Computed values

1. A-lanthanum(III) oxide, Y incorporated on the La sublattice adjacent to N incorporated on the O sublattice (YLa–NO), charge 0, spin 1/2, on the O site with 6 La at a mean 2.73 Å, about Cs symmetry, nucleus: La with 6 O at 2.36 to 2.76 Å and 1 N at 2.77 Å, 2.77 Å from the atom with the most spin, mean of 2 alike: r²SCAN on HSE06 geometries Voronoi spin population of the atom 0.009 electrons